When La2AgC2 (C2/c) is calculated with DFT (r2SCAN), the ħω_p is 2.39 eV, the square root of the mean-square Fermi velocity is 2.97 ×10⁵ m/s, the interconnect figure of merit ρλ is 27.2 ×10⁻¹⁶ Ω m², the lowest plasma frequency ω_p is 1.76 eV, the maximum plasma frequency is 2.80 eV and the resistivity–mean free path product along the best axis is 19.5 ×10⁻¹⁶ Ω m². When Hf3Pt4Si4 (Immm) is calculated with DFT (r2SCAN), the ħω_p is 1.65 eV, the square root of the mean-square Fermi velocity is 3.23 ×10⁵ m/s, the interconnect figure of merit ρλ is 68.5 ×10⁻¹⁶ Ω m², the lowest plasma frequency ω_p is 1.40 eV, the maximum plasma frequency is 1.87 eV and the resistivity–mean free path product along the best axis is 60.3 ×10⁻¹⁶ Ω m². When Ir2InGa2 (P4/mbm) is calculated with DFT (r2SCAN), the ħω_p is 5.06 eV, the square root of the mean-square Fermi velocity is 7.80 ×10⁵ m/s, the interconnect figure of merit ρλ is 15.9 ×10⁻¹⁶ Ω m², the lowest plasma frequency ω_p is 3.96 eV, the maximum plasma frequency is 5.53 eV and the resistivity–mean free path product along the best axis is 13.7 ×10⁻¹⁶ Ω m². We ran r2SCAN+U on Fe3Nb(PO4)6 (R3) and found that its ħω_p is 0.57 eV, its square root of the mean-square Fermi velocity is 0.79 ×10⁵ m/s, its interconnect figure of merit ρλ is 130 ×10⁻¹⁶ Ω m², its lowest plasma frequency ω_p is 0.30 eV, its maximum plasma frequency is 0.89 eV and its resistivity–mean free path product along the best axis is 57.6 ×10⁻¹⁶ Ω m².